According to DFT (PBEsol), Mo5 Si6 Sr5 [Cm] has a formation enthalpy of 0.05 eV per atom.
At the DFT (PBE) level, Mn1 Nd3 Pt5 [R-3] shows a formation enthalpy of -0.89 eV per atom.
According to optB88-vdW, Cl1 N1 Sb4 [P3m1] has a formation enthalpy of 0.16 eV per atom.
At the DFT-LDA level, La2ScV [Pmm2] shows a formation enthalpy of 0.51 eV per atom.
According to PW91, CuScO2 [P-6m2] (remark: doubtful: it includes the strain energy of another functional's geometry) has a formation enthalpy of -2.21 eV per atom.
According to DFT-LDA, Ga1 In1 S2 Te1 [Imm2] (remark: doubtful: it includes the strain energy of another functional's geometry) has a formation enthalpy of -0.60 eV per atom.
According to DFT (PBEsol), As3 In4 P1 [Amm2] has a formation enthalpy of -0.19 eV per atom.
According to PBE+D3, zinc-blende AlP [F-43m] has a formation enthalpy of -0.67 eV per atom. In the lab, AlP (F-43m) shows a formation enthalpy of -166.5 kJ/mol, or -0.8628 eV/atom (single crystal, 298 K).